formula	symmetry	case	theory	remark	surface formation energy [J/m²]
Mg2Zr2Zn(001) slab	I4/mmm, #139	film thickness 10.3 Å	DFT (LDA)	doubtful: it includes the strain energy of another functional's geometry	0.76
Hf2C(110) slab	Fd-3m, #227	film thickness 8.1 Å	PET-MAD-S 1.6 (machine-learned potential)	-	2.80